DFT results

Formula	Symmetry	System	Theory	Remark	Result	measured
BaHfAs$_{2}$O$_{8}$	P-3m1	-	PBEsol	-	effective mass of electrons 0.47 m_e	-
antiperovskite Yb$_{3}$AlC	Pm-3m	-	SevenNet-0 (machine-learned potential)	without LO-TO splitting	maximum zone-center phonon frequency (no LO-TO splitting) 305 cm^-1	-
TaW2Al	Fm-3m	-	PET-OMat-S (machine-learned potential)	-	formation energy 0.14 eV atom⁻¹	-
ordered In$_{0.75}$Ga$_{0.25}$P$_{0.75}$Sb$_{0.25}$	Cm	under uniaxial strain of +1.5% in the [010] direction	PET-OMAD-S (machine-learned potential)	-	V/N 26.1 Å³/atom	-
AuZn$_{3}$	Pmm2	-	PBEsol	-	computed band gap 0.00 eV	AuZn3 (primitive cubic, Pm-3n): band gap 0 eV (a metal, no gap)
LaBi$_{2}$O$_{4}$I	P4/mmm	-	PBEsol	-	formation energy -2.02 eV atom⁻¹	-
ordered Hf$_{0.75}$Ti$_{0.25}$S$_{1.5}$Se$_{0.5}$	C2/m	-	rev-vdW-DF2	-	V/N 21.9 Å³/atom	-
C$_{14}$H$_{4}$S$_{12}$	P-1	under biaxial strain of -3% in the (001) plane, other dimensions fixed	HSE06+D3(BJ)	-	computed minimum vertical band gap 1.923 eV	-
Cs2KAg3O6	C2/m	on the lattice of KRb2Ag3O6	r2SCAN	-	hole eff. mass (directional harmonic avg.) 1.758 m_e	-
ordered Hg$_{0.2}$Zn$_{0.8}$S$_{0.4}$Se$_{0.6}$	R3m	under biaxial strain of -2.4% in the (10-10) plane, other dimensions fixed	PBEsol	-	E(ε) − E(0) 13.69 meV/atom; direction-averaged in-plane stress σ$_{ip}$ (positive for tension) -4.108 GPa	-
UCoGa$_{5}$	P4/mmm	-	PBEsol+SOC	-	net spin moment 0.00 μ_B/atom	-
C$_{17}$H$_{22}$O$_{5}$S	P1	-	rVV10	-	maximum first-shell S–neighbour separation r$_{max}$ 1.854 angstrom	-